crystal; space group; system; theory; remark; result
P_Si with additional H near the SiO2/Si(001) interface of model 3; -; 0.3 Å from interface 1 on the Si side; hybrid DFT (HSE06); "one site in one model; shallow levels aren't counted; the passivant doesn't stay bonded at the defect"; stable charge state throughout the Si band gap 0.00 e
As1 In1; -; In-site W (WIn), 1 × 10^20 defects per cm^3, each with charge +1 and 2 unpaired electrons, no phonon scattering by free carriers; PBEsol (partly with r²SCAN force constants) + T-matrix and Boltzmann transport; "the same calculation in r2SCAN missed its lab check on dopants that give free carriers; the defect's scattering is probably a little low; leaves out scattering by the defect's spin or reorientation; the host's gap nearly or wholly closes in this functional"; "lattice thermal conductivity κL at 200 K 20.6 W/mK; lattice thermal conductivity κL at 400 K 10.6 W/mK; lattice thermal conductivity κL at 600 K 6.89 W/mK"
amorphous InGaO_x (In/Ga = 3/1); -; "O atom (neighbours Ga at 1.98 Å (which has 4 O), Ga at 2.08 Å (5 O), In at 2.24 Å (5 O), In at 2.29 Å (5 O); 2.19 Å from the defect) at an O vacancy (charge +2; the missing O was bonded to 2 In and 1 Ga; nearest metals In at 2.3 Å, Ga at 2.3 Å, In at 2.4 Å, Ga at 3.2 Å and In at 3.4 Å), spectrum broadened by 1 eV, photon energies calibrated using the experimental ZnO peak"; r²SCAN with half a core hole; "not checked against measurements; a learned potential made the glass; includes a lasting rearrangement of the glass"; "oxygen K-edge photoabsorption cross section at peak 1 of 2 1.04 Mb; O K-edge XANES peak height (absolute cross section, 2nd of 2 peaks) 0.89 Mb"
α-cristobalite SiO2(101) with 4.9 single silanols per nm²; -; adsorbed product of the step O-Ti(C5Me5)(OMe)2* + O3 → O-Ti(OMe)2(C5Me5O3)* (earlier: Ti(C5Me5)(OMe)3 binds at O-H and loses OMe as MeOH), coverage 0.61 per nm²; r²SCAN on r²SCAN+rVV10 geometries; the product may have lower forms; vacuum level with the adsorbate relative to that of the adsorbate-free surface -0.51 eV
amorphous InGaZnO_x (In/Ga/Zn molar ratio 2/1/2); -; "O atom (bonded to 1 Ga and 3 Zn; 2.62 Å from the defect) at an O vacancy (charge +2; the missing O was bonded to 1 In and 3 Zn; nearest metals Zn at 1.9 Å, Zn at 2.4 Å, Zn at 2.4 Å, In at 2.6 Å and Zn at 3.1 Å)"; DFT (r2SCAN); "such values missed their lab check; a learned potential made the glass"; "C_Q(¹⁷O) 3.13 MHz; EFG asymmetry parameter η 0.78"
B_ad on the (100) face of W; -; boron coverage of 1.2 nm⁻², most stable position; r²SCAN+rVV10 on rescaled rev-vdW-DF2 geometries; the same calculation in rev-vdW-DF2 missed its lab check on pure metals; reaction energy ΔE of BH3(g) → B(ads) + 3/2 H2(g) (ΔE < 0 exothermic) -2.45 eV
amorphous InGaZnO4 (cooled at 3 K/ps); -; O atom (neighbours In at 2.09 Å (which has 6 O), In at 2.10 Å (5 O), In at 2.11 Å (6 O)), defect-free, quenched sample 8, 1 eV broadening, energy scale calibrated to ZnO's measured peak; r²SCAN with a full core hole; "not checked against measurements; a learned potential made the glass"; "oxygen K-edge photoabsorption cross section at peak 1 of 3 1.19 Mb; O K-edge XANES peak height (absolute cross section, 2nd of 3 peaks) 0.88 Mb; O K-edge absorption cross section at the 3rd of 3 peaks 0.38 Mb"
a shorted capacitor of monoclinic (P21/c) HfO2 (001) between Rh(110) electrodes; -; 8 cation planes thick, clamped to the polar phase's lattice, twofold axis a along the polar phase's long axis, fcc Rh strained to fit the film, abrupt single-domain model; PBEsol on r²SCAN+rVV10 geometries; the same calculation in HSE06 missed its lab check; "(φn,top + φn,bottom)/2 1.44 eV; mean Schottky barrier for holes at the two interfaces 2.61 eV"
amorphous InGaZnO_x (In/Ga/Zn molar ratio 1/2/1); -; "O atom (bonded to 1 In, 1 Ga and 2 Zn; to 1 Ga and 2 Zn without the defect; 3.66 Å from the defect) at interstitial H (charge -1; as a hydroxyl; nearest metals Zn at 2.5 Å, Zn at 2.5 Å, Ga at 2.6 Å, Ga at 2.6 Å and Ga at 2.9 Å)"; DFT (r2SCAN); "not checked against measurements; a learned potential made the glass; metals trap two of the electrons, and in HSE06 such forms are almost never as stable as charge +1; includes a lasting rearrangement of the glass; without the cell's charged background, about 0.2 eV higher per unit of positive charge; with the core hole its sign may differ"; "initial-state O 1s core-level shift (CLS) from the mean O binding energy in the defect-free film -0.47 eV; O 1s binding energy shift in the initial-state approximation, relative to the same atom without the defect -0.04 eV"
4H-SiC; -; Si-site Al paired with a C monovacancy (AlSi–VC), 4H polytype, charge -1, on the C site with 4 Si at 1.88 to 1.90 Å and the Si site with 4 C at 1.88 to 1.89 Å, atom: Al with 3 C at 1.97 to 2.04 Å, part of the defect; DFT (r2SCAN); "the ground state's spin is unsure; the vacancy's electrons may be shared out unevenly"; QTAIM atomic charge of Al in the ground state 2.17 e
a Si dangling bond (backed by three O) near the interface of SiO2 on Si0.75Ge0.25(110) strained to Si; -; 4.3 Å into the amorphous SiO2 from interface 2, total charge 0, reaction: Si• + H2S → Si-SH + H; HISS; "one path at one site in one model; the bonds that change differ from those named; only one step of a longer route, starting from an intermediate; not checked against measurements"; Ea,rev 0.60 eV
Si–C bond-breaking reaction of SiF3-CH2CH2SiH3 (a cluster modeling SiC or SiCO) with HF2⁻ in water; -; explicit solvation by 3 further H2O, 1 mol dm⁻³ etchant, by an associative mechanism; B3LYP-D4/C-PCM; "this method missed its lab check; B3LYP-D4 and ωB97M-V disagree, so the saddle may be misplaced"; free energy difference at 25 °C between the two points that fix the ωB97M-V barrier (upper minus lower) 135.1 kJ mol⁻¹
zinc-blende SiGe; F-43m; interstitial W, an ordered alloy, in the lowest form on its migration path; DFT (PBEsol); not checked against measurements; relaxation volume of the defect with charge 0 3.8 Å^3
amorphous InGaZnO_x (In/Ga/Zn molar ratio 2/3/1); -; "In atom (bonded to 5 O; to 4 O without the defect; 2.80 Å from the defect) at interstitial H (charge -1; as a hydroxyl; nearest metals Ga at 2.3 Å, In at 2.8 Å, In at 2.8 Å, In at 2.9 Å and Ga at 2.9 Å)"; DFT (r2SCAN); "such values missed their lab check, which had only other elements; a learned potential made the glass; metals trap two of the electrons, and in HSE06 such forms are almost never as stable as charge +1; includes a lasting rearrangement of the glass"; "¹¹⁵In NMR quadrupolar coupling parameter C_Q -301 MHz; EFG asymmetry parameter η 0.08"
bixbyite In2O3; -; In-site Tc (TcIn), charge +2, spin 1, on the In site with 6 O at a mean 2.19 Å, about C2 symmetry, nucleus: Tc with 6 O at 1.90 to 2.13 Å, part of the defect and with the most spin; PBEsol on HSE06 geometries; -; spin density integrated over the atom's Voronoi cell 1.339 electrons
alpha-Al2O3; R-3c, rhombohedral; O-site Cl paired with Al-site Y (ClO–YAl), charge +2, spin 1/2, about C1 symmetry, nucleus: O with 3 Al at 1.86 to 1.94 Å and 1 Y at 2.09 Å, 2.2 Å from the atom with the most spin; r²SCAN on HSE06 geometries; -; "¹⁷O quadrupolar coupling constant CQ -2.66 MHz; spin density integrated over the atom's Voronoi cell 0.188 electrons"
beta-Si3N4; P63/m; Hf on Si's site, charge -2, no free-carrier scattering, 1e20 defects/cm³, averaged over directions; HSE06 (partly with r²SCAN force constants) + T-matrix and Boltzmann transport; "the same calculation in r2SCAN missed its lab check on dopants that give free carriers; the defect's scattering is probably a little low; this method makes the pure crystal's conductivity far too high"; "lattice thermal conductivity κL at 200 K 60.8 W/mK; lattice thermal conductivity κL at 400 K 40.8 W/mK; lattice thermal conductivity κL at 600 K 32.2 W/mK"
amorphous GaZnO_x (Ga/Zn = 1/5); -; O atom (bonded to 1 Ga and 3 Zn at 1.88 to 2.01 Å), defect-free, melt-quenched sample 7; HSE06 on r²SCAN geometries; "such values missed their lab check; a learned potential made the glass"; C_Q(¹⁷O) 1.49 MHz
CH3 on Rh(100); -; -; rev-vdW-DF2; -; "smallest bond length between C of the adsorbate and Rh of the surface 2.10 angstrom; smallest bond length between H of the adsorbate and Rh of the surface 1.91 angstrom; largest C-H bond length inside the adsorbate 1.16 angstrom"
surface reaction SiFN(CH3)2* → N(CH3)2* + SiF* on tetragonal MoSi2(110) (Mo/Si termination); -; -; optB88-vdW//rev-vdW-DF2; the same calculation in rev-vdW-DF2 missed its lab check; activation energy from the adsorbed reactant 0.88 eV
amorphous Si42C10O64 cell representing H-free SiOC with 9 at.% C; -; reaction Si-C + CH3OH → Si-OCH3 + H-C of one molecule with one Si-C bond, one typical bond, r(Si–C) = 1.95 Å, CN(attacked Si) = 2 O + 2 C, CN(leaving C) = 4 Si, θ at C = 96°, 103°, 127° relative to the bond; r²SCAN+rVV10; the glass is a bond-switching model; "ZPE(pre-reaction complex) − ZPE(free molecule) − ZPE(empty glass) 0.05 eV; ΔE_ZPE at the TS (vs. free gas + empty glass) -0.02 eV; ΔZPE of reaction (vs. free molecule + bare glass) 0.14 eV"
GeSe glass; -; reaction Ge-Se + H2 → Ge-H + H-Se of one molecule with one Ge-Se bond, a single typical 2.52 Å bond between the attacked Ge (bound to 3 Se) and the leaving Se (bound to 2 Ge, bond angle 109°); r²SCAN+rVV10; "this method missed its lab check on reaction energies; a learned potential made the glass; the attacked bond doesn't fully break; includes a lasting rearrangement of the glass"; reaction energy ΔE referenced to the isolated molecule and the bare glass, negative if favorable 1.16 eV
clean Si(001)-(2×1) under +3.0% biaxial strain; -; "reaction In (second layer) + Si (top layer) → In (top layer) + Si (second layer) (direct exchange between the top two layers; the two bonded atoms swap places directly, with no adatom or vacancy to help), surface cell area 2.51 nm²"; r²SCAN+rVV10; "a bare dimer is flat rather than buckled in some state; on this stretched face a flat dimer may be lower"; ΔZPE of reaction 0.01 eV
selenium-for-sulfur substitution paired with a neighbouring sulfur vacancy within the same sulfur sublayer of free-standing 1L 2H-MoS2; -; -; r²SCAN+rVV10; such values missed their lab check; "(1−/0) CTL above the VBM 1.54 eV; (1−/0) CTL below the CBM 0.22 eV; CTL (0/-1) w.r.t. vacuum -4.62 eV"
Si; -; substitutional Au dopant paired with a substitutional Ge dopant (AuSi–GeSi), charge +1, spin 1, about Cs symmetry, nucleus: Si with 3 Si at 2.34 to 2.37 Å and 1 Au at 2.43 Å, 2.43 Å from the atom with the most spin, mean of 2 alike; DD-PBE0 on HSE06 geometries; the ground state is unsure; spin density integrated over the atom's Voronoi cell 0.222 electrons
isolated CH4 molecule on an unsupported h-BN monolayer containing a 13-atom pore (three rings around one B) with one H on each of the 9 rim atoms; -; -; rev-vdW-DF2 on r²SCAN+rVV10 geometries; "r2SCAN+rVV10 missed its lab check on the few such cases measured; partly strain, at r2SCAN+rVV10's lattice constant"; barrier to pass through the sheet from its deepest physisorption well 0.059 eV
monoclinic ZrO2; -; Zr-site Sc paired with Zr-site Y (ScZr–YZr), charge -1, spin 1/2, about C1 symmetry, nucleus: O with 2 Zr at 2.05 to 2.12 Å and 1 Sc at 2.08 Å, 2.8 Å from the atom with the most spin; PBEsol on HSE06 geometries; this charge is never the stable one; "¹⁷O Fermi contact term -6.72 MHz; ¹⁷O dipolar hyperfine coupling T (A∥ = a_iso + 2T) -13.3 MHz; ¹⁷O quadrupolar coupling constant CQ -1.57 MHz; spin density integrated over the atom's Voronoi cell 0.087 electrons"
Cu; Fm-3m, cubic; ordered alloy with Pt on 1 of 16 Cu sites, neutral Cu15Pt cell of space group Im-3m, uniaxial tension along [110], other stress components relaxed; DFT (r2SCAN); -; lateral strain ε_lat normal to the plane containing the load axis and [001] at 10% longitudinal tensile strain 2.4 %
orthorhombic Si1 Ti1; Pnma, orthorhombic; vacancy-mediated migration of Fe, Ti-site substitution plus Ti vacancy, b < c < a cell convention; optB86b-vdW on r²SCAN geometries; the same calculation in r2SCAN missed its lab check; activation energy for diffusion with a frozen-in vacancy concentration 2.79 eV
interstitial Ni atom in a-SiO2 with an OH:Si ratio of 1:6; -; charge -1, Fermi level at the gap centre, ⟨lowest-energy site⟩ averaged over the simulation cells; DFT (r2SCAN); "not checked against measurements; the glass is a bond-switching model; the glass settled further in some cells"; "solution energy with respect to elemental bulk Ni 4.00 eV; solution energy relative to a free Ni atom -0.60 eV"
aqueous reaction HF + H16GeSi9 (SMILES [SiH2]1[SiH]2[SiH2][SiH]3[SiH2][SiH]1[SiH2][GeH]([SiH2]2)[SiH2]3) → H17FGeSi9 (SMILES F[SiH2][SiH]1[SiH2][SiH]2[SiH2][GeH2][SiH2][SiH]([SiH2]1)[SiH2]2); -; undissociated species, c = 1 mol/L, pure H2O as implicit solvent only; PBE0-D3(BJ)/SMD//B3LYP-D4; "checked against only a few measurements; the continuum hydrates HF too weakly"; ΔG of reaction (25 °C) -28.5 kJ mol⁻¹
pristine AlAs(110); -; reaction InCH3(g) → InCH3* (adsorption of a growth species), 1.36 nm² surface cell; HSE06-D3(BJ)//r²SCAN+rVV10; its k-points omit Γ, so the gap may be too wide; "calculated slab band gap including surface states, before adsorption 2.20 eV; slab HOMO before adsorption w.r.t. the vacuum level -6.00 eV; bottom of the unoccupied states of the slab before adsorption, relative to the vacuum level -3.80 eV; calculated band gap of the slab model with the adsorbed molecule 2.17 eV; vacuum-aligned HOMO energy of the slab with the molecule adsorbed -5.66 eV; lowest empty level of the slab after adsorption of the molecule, with respect to the vacuum level -3.49 eV"